{"formula": "B3 BeTe", "case": "(111)-plane biaxial strain: +1.5%", "xc": "TM", "volume [Å^3/atom]": 23}
{"formula": "TiNbCN", "sg": "P4/mmm, #123", "xc": "PET-OMAD-S (machine-learned potential)", "volume [Å^3/atom]": 10}